crystal & space group & system & theory & remark & B_0 [GPa] \\
\hline
Ti5Ir3 & Im-3m & - & HSE12s & - & 225 \\
La3RhTe2 & I4/mmm & - & PET-OMat-S (machine-learned potential) & - & 50 \\
Pt7 Sn1 & Fm3̄m & - & PBEsol & - & 258 \\
Sc2Si4O11 & P-1 & - & SevenNet-l3i5+D3(BJ) (machine-learned potential) & - & 62 \\
Cd2 Co5 Fe1 & I4/mmm & - & MACE-MPA-0 (machine-learned potential) & - & 148 \\
Co1 Fe1 Pt1 & Pnma & lattice parameters set to FeCoNi values & PBEsol & - & 398 \\
Hf2SiGeO8 & Cmmm & - & MACE-MPA-0 (machine-learned potential) & - & 212 \\
Co4 Ga2 La1 Y2 & C2/m & - & PET-OMat-S (machine-learned potential) & - & 92 \\
PtPd4Cu3 & Pmmm & - & EAM (force field) & - & 165 \\
F2 H1 Tl1 & P6₃/mmc & - & SevenNet-0 (machine-learned potential) & - & 20 \\
In4 Sb2 Se1 Sn1 & I4̄2m & - & vdW-DF-C09 & - & 40 \\
ordered Zr₀.₂Ti₀.₈N & I4/mmm & - & r2SCAN & - & 280 \\
Ga4 O12 Sc1 Y3 & Pm & - & r2SCAN & - & 202 \\
Fe1 N1 V3 & Cmcm & - & MACE-MPA-0 (machine-learned potential) & - & 174 \\
ordered Hg₀.₂₅Zn₀.₇₅Se₀.₅Te₀.₅ & Pmm2 & - & PBEsol & - & 54 \\
B4 Cr1 Nb4 Os1 & P4/m & - & MACE-MPA-0 (machine-learned potential) & - & 314 \\
K1 La1 O6 Sn2 & P4/mmm & - & r2SCAN & - & 169 \\
Ge6 H22 N2 O6 P2 & P2₁/c & - & MACE-MPA-0+D3(BJ) (machine-learned potential) & - & 16 \\
AgTaO3 & Pm-3m & - & HSE06 & - & 228 \\
ordered Hg₀.₅Zn₀.₅Se₀.₅Te₀.₅ & R3m & - & PBEsol & - & 51 \\
Ta2RhPt & Cmmm & - & PBEsol & - & 265 \\
Ta1 Te2 & R3m & P = 6 GPa & r²SCAN+D3(BJ) & - & 75 \\
Ag1 Co1 Ni1 & P3m1 & - & SevenNet-0 (machine-learned potential) & - & 138 \\
Co1 Mn3 Sn2 V2 & R3m & - & r2SCAN & - & 217 \\
MoIr5 & Cmmm & - & PET-OMat-S (machine-learned potential) & - & 327 \\
La2Pd2Ag & Cmmm & - & MACE-MPA-0 (machine-learned potential) & - & 57 \\
Al2 Ni3 Zn1 & P4/mmm & - & PET-OMat-S (machine-learned potential) & - & 154 \\
ordered Hg₀.₄Zn₀.₆Se₀.₆Te₀.₄ & Cm & - & Stillinger-Weber (force field) & - & 62 \\
Pt4Mn3Fe & I4/mmm & - & PBEsol & not the ground state & 170 \\
Cd1 Pb2 Se1 Te2 & I4/mmm & - & PET-OMat-S (machine-learned potential) & - & 34 \\
Hf2 Mn3 Re1 & R3̄m & - & r2SCAN & - & 177 \\
Bi2 Ru1 & Fm3̄m & - & PET-OMat-S (machine-learned potential) & - & 85 \\